Calculated properties

InNbTe<sub>2</sub> in P6<sub>3</sub>/mmc, no. 194 by DFT (r2SCAN) -> formation energy -0.4 eV atom⁻¹
PdAlO<sub>2</sub> in P6<sub>3</sub>/mmc, no. 194 by DFT (r2SCAN) -> formation energy -2.2 eV atom⁻¹
NaSrBe<sub>2</sub>Ge<sub>2</sub> in P6<sub>3</sub>/mmc, no. 194 by DFT (r2SCAN) -> formation energy -0.2 eV atom⁻¹
RaRu2Sb2 in I4/mmm by r2SCAN+rVV10 -> formation energy -0.5 eV atom⁻¹
BaCu<sub>2</sub>O<sub>4</sub> in I4<sub>1</sub>/a, no. 88 by DFT (r2SCAN) -> formation energy -1.4 eV atom⁻¹
LiZn2Cl5 in P21 by r2SCAN+rVV10 -> formation energy -1.6 eV atom⁻¹
PbBi<sub>2</sub>Po<sub>4</sub> in R-3m, no. 166 by r2SCAN+rVV10 -> formation energy -0.2 eV atom⁻¹
Mg<sub>2</sub>TiS<sub>4</sub> in Cmmm, no. 65 by DFT (r2SCAN) -> formation energy -1.6 eV atom⁻¹
ordered La<sub>3</sub>In<sub>0.5</sub>Ga<sub>0.5</sub> in P4/mmm, no. 123 by r2SCAN+rVV10 -> formation energy -0.4 eV atom⁻¹
Na₃BaSrN in P3̄m1 by DFT (r2SCAN) -> formation energy -0.3 eV atom⁻¹
PaB6 in Pm-3m by DFT (r2SCAN) -> formation energy -0.4 eV atom⁻¹
PbMg(CO<sub>3</sub>)<sub>2</sub> in R32, no. 155 by DFT (r2SCAN) -> formation energy -1.8 eV atom⁻¹